DFT results

Within PBEsol, Co migration by the interstitial mechanism in C (space group Fd-3m) (path: the lowest for long-range travel, charge 0) is found to have a migration barrier of 0.23 eV.
the aqueous cleavage of the Si-F bond of Si(OH)F2-F by water (3 further explicit waters, in pure water, associative path) was studied in ωB97M-V/SMD//B3LYP-D4 (remark: this method missed its lab check), where its electronic energy of the product complex relative to the separated reactants equals -28.4 kJ/mol.
gaseous SbBr2⁻ (triplet, anion of: antimony dibromide) was studied in ωB97M-V//ωB97X-D3(BJ) (remark: a ground state's spin is unsure), where its electronic energy of the singlet relative to the triplet equals -0.03 eV.
Within RPBE//r2SCAN+rVV10, the reaction CH3* + H* → CH4(g) (recombinative desorption) at two top atoms that surface each other across a trough (Ga-CH3 and As-H) on otherwise clean GaAs(110) (1.35 nm² cell) (remark: not checked against measurements) is found to have a reaction energy (to the separated products) of -1.08 eV, a reaction energy (to the adsorbed products, before desorption) of -0.94 eV and a desorption energy of the gaseous product of -0.15 eV.
Within r2SCAN, a Ga atom (bonded to 4 O at 1.82 to 1.90 Å) (the lower in coupling of 2 such) in amorphous oxide with a metal composition of In:Ga:Zn = 2:2:1 (no defects, quench #4) (remark: such values missed their lab check; a learned potential made the glass) is found to have a quadrupole coupling C_Q of ⁷¹Ga of -17.7 MHz and a field-gradient asymmetry η of 0.83.
a V_O defect in the Ti3AlC(001)–a-HfO2–Ti3AlC(001) sandwich (interface 1, a-HfO2 side, 9.2 Å from the electrode's surface plane, site bonded to 4 Hf, 7.2×10¹³ /cm²) was studied in r2SCAN (remark: one site in one model; not checked against measurements), where its formation energy at the electrode's Fermi level (against O2 molecules) equals 6.60 eV, its scavenging energy to move this site's O into the electrode (negative if favourable) (between the electrode's inner atoms) equals 2.24 eV, its scavenging energy to move this site's O into the electrode (negative if favourable) (in a vacancy of C that the electrode already has) equals 0.74 eV and its energy to move this site's O to the nearer interface (negative if favourable) equals 1.68 eV.
Within r2SCAN+rVV10 on rev-vdW-DF2 geometries, an ordered monolayer of the phosphonic acid C6H7O3P (R-PO(OH)2 → RPO3* + H2, R = phenyl) on clean Mo(110) single-crystal surface (4.77 molecules per square nanometre, with 2 in the computational cell) (remark: not checked against measurements) is found to have a reaction energy per molecule (from the uncoated surface and the gas, negative if favourable) of -3.52 eV and a work function of the uncoated surface of 4.76 eV.
Within r2SCAN on HSE06 geometries, a vacancy–Si defect pair (VZn–SiZn) in O1 Zn1 (charge +2, spin 1, about Cs symmetry, nucleus: O with 3 Zn at 2.00 to 2.01 Å, with the most spin, mean of 2 alike) is found to have a quadrupole coupling eQVzz/h of ¹⁷O of -7.23 MHz and a net spin on the atom (in its Voronoi cell) of 0.586 electrons.
Within r2SCAN+rVV10, SiH3(NiPr2) adsorbed on Si(100)-(2×1), with one NH2 and one H on each dimer, and every NH2 on the same side of the row (coverage 0.85 per nm², intact) (remark: not checked against measurements) is found to have an adsorption energy (negative if bound) of -0.50 eV.
the gas-phase reaction InH3(PH3) → InH3 + PH3 was studied in ωB97M-V//PBE0-D3(BJ) (remark: this method missed its lab check), where its bond dissociation enthalpy at 298 K equals 37.9 kJ/mol, its Gibbs energy of reaction at 298 K and 1 bar equals 4 kJ/mol, its Gibbs energy of reaction at 500 K and 1 bar equals -20 kJ/mol and its Gibbs energy of reaction at 700 K and 1 bar equals -42 kJ/mol.
lone palladium adatom on suspended monolayer 1H-WSe2 with one W and three of its coordinating Se atoms missing, cut from the upper surface was studied in rev-vdW-DF2 on r2SCAN+rVV10 geometries (remark: the same calculation in r2SCAN+rVV10 missed its lab check), where its binding energy (at its deepest site, against the free atom, positive if bound) equals 4.65 eV, its energy relative to the free atom (at the transition state for passing through) equals -4.01 eV, its energy relative to an adatom on the pristine sheet (at its deepest site) equals -2.69 eV and its energy relative to an adatom on the pristine sheet (at the transition state for passing through) equals -2.05 eV.
Within HSE06 (partly with r2SCAN force constants) + T-matrix and Boltzmann transport, H substituting for N (HN) in Ga1 N1 (zero net charge, vacancy-interstitial-type complex with hydrogen off-center, concentration 1x10^20 cm^-3) (remark: the same calculation in r2SCAN missed its lab check; from a small supercell, whose images affect the defect strongly) is found to have a mean phonon-defect scattering rate from the force-constant change alone (1 THz) of 0.55 ns⁻¹, a mean phonon-defect scattering rate from the force-constant change alone (1.5 THz) of 3.9 ns⁻¹, a mean phonon-defect scattering rate from the force-constant change alone (2 THz) of 23 ns⁻¹, a mean phonon-defect scattering rate from the force-constant change alone (3 THz) of 110 ns⁻¹, a mean phonon-defect scattering rate from the force-constant change alone (4 THz) of 84 ns⁻¹ and a mean phonon-defect scattering rate from the force-constant change alone (6 THz) of 73 ns⁻¹.
Within transition-state theory on optB88-vdW//r2SCAN+rVV10, the reaction Ru(tmm)(CO)3 → Ru(tmm)(CO)2* + CO* (Ru(tmm)(CO)3 = tricarbonyl(trimethylenemethane)ruthenium) at a full inhibitor layer of (dimethylamino)trimethylsilane (bound by SiMe3(NMe2) → SiC5H14N* + ½ H2; 1.9 per nm²), less one molecule per cell, on bare Ru(0001) (1.57 nm² cell, gas at 10 Pa) (remark: not checked against measurements; no saddle was found; the products lie above the transition state; with estimated vibrations) is found to have a log10 of the forward rate per site in s⁻¹, ignoring the reverse reaction (250 °C) of 4.2.
Within HSE06, Os substituting for Zr (OsZr) in monoclinic ZrO2 (overall spin moment 1 μB when the defect charge is -3, 0 μB when it is -4, metastable arrangement when it is -4) (remark: one charge is never the lowest (negative U); it has rearranged away from the named sites; such barriers missed their lab check, and real ones can be far lower) is found to have a classical capture barrier from the configuration-coordinate curves (electron capture at charge -3) of 0.13 eV and a Marcus capture barrier (electron capture at charge -3) of 0.13 eV.
Within ωB97X-D3(BJ), the reactant complex of the gas-phase abstraction Ir(EtCp)(cod) + CH3 → Ir(cyclo[C(CH2CH2)CHCHCHCH])(cod) + CH4 (doublet; cod: 1,5-cyclooctadiene) is found to have an entropy at 298 K and 1 bar relative to the separated reactants of -96.4 J/(mol K), a total Hirshfeld charge on the first reactant's atoms of -0.02 e and a net spin population on the first reactant's atoms of 0.03.
MoO2Cl2 adsorbed on a full inhibitor layer of (dimethylamino)trimethylsilane (bound by SiMe3(NMe2) + H* → SiC3H9* + C2H7N; 2.5 per nm²) on α-cristobalite SiO2(101) with 4.9 single silanols per nm² (1.63 nm² cell, gas at 10 Pa) was studied in transition-state theory on optB88-vdW//r2SCAN+rVV10 (remark: not checked against measurements; with estimated vibrations), where its log10 of the equilibrium fractional coverage by the intact molecule, ignoring reactions (400 °C) equals -9.7.